First-principles data

At the HSE06-D3(BJ)//r2SCAN+rVV10 level, the etch step HBr(g) → Br (on 1 Si) + H (on 1 N) (HBr splitting its H-Br bond, starting over Si and N) on β-Si3N4 (0001), clean surface (periodic surface cell, 1.50 nm² in area) (remark: not checked against measurements; the surface is metastable, as it has a lower form) shows a ΔE_ads before reaction (negative if bound) of -0.95 eV and a reaction energy from the separated reactants to the product of -3.68 eV. According to PBEsol on rescaled r2SCAN geometries, decohesion between adjacent (100) planes in PtAl2 in Fm-3m, #225 (C1 fluorite lattice, split at a 1.47 Å interlayer gap into platinum-terminated and aluminum-terminated halves) (remark: not checked against measurements) has an ideal work of separation to form two surfaces relaxed with (1×1) periodicity of 3.82 J/m^2, a rigid W_sep (both faces together, unrelaxed) of 3.99 J/m^2 and a critical stress σc for rigid cleavage, estimated at the r²SCAN peak-stress opening of 22.9 GPa. According to r2SCAN, a Zn atom (neighbours O at 1.87, 1.97, 2.07 and 2.20 Å; nearest metal Zn at 2.70 Å; 2.6 Å from the defect) at an O vacancy (charge +2; the missing O was bonded to 1 In and 3 Zn; nearest metals Zn at 1.7 Å, In at 2.0 Å, Zn at 2.6 Å, Zn at 3.1 Å and Zn at 3.2 Å) in amorphous In-Zn oxide (In:Zn = 1:3) (remark: such values missed their lab check; a learned potential made the glass) has a QCC C_Q for Zn-67 of 35.1 MHz and a η (EFG) of 0.66. According to r2SCAN+rVV10//rev-vdW-DF2, the dissociation of adsorbed 1,3-cyclohexadiene into adsorbed cyclo[CH2CHCHCHCHCH] and adsorbed H on Co(0001) (chd: 1,3-cyclohexadiene) (remark: the same calculation in rev-vdW-DF2 missed its lab check) has an ETS − EIS, with the adsorbed reactant as initial state of 0.08 eV and an ETS relative to the gas-phase reactant of -1.81 eV.